Computed values

- Tl2AuTi in #123: LAK density of states within about 0.2 eV of the Fermi level 0.667 states/eV per atom, mean Fermi velocity 3.787 10⁵ m/s